Calculated properties

Within r2SCAN, an As substitutional on O in F2 O1 V1 (space group P21/c) (substitution level 1/8) is found to have a net spin moment of the cell of 11 μB and a largest spin moment on one atom of 1.606 μB.
Neutral Y on the La site in La2 Pt2 Y1 (space group P4/mbm) (30-atom supercell) was studied in HSE06, where its density of states within about 0.4 eV of the Fermi level equals 0.797 states/eV per atom.
Within HSE06, a sheet of Ge2SbSe3 (space group P21/m) (2 layers) is found to have a theoretical band gap of 0.00 eV.
Within r2SCAN, Ni12 Zr1 (space group C2/m) is found to have a lattice constant a of 9.256 Å, a lattice constant b of 8.018 Å and a lattice constant c of 4.630 Å.